Calculated properties

- Y3PON4 [#140]: HSE calculated least direct gap 2.87 eV, calculated band gap with spin-orbit coupling 2.68 eV
- BeCN2 [#2]: HSE calculated least direct gap 3.73 eV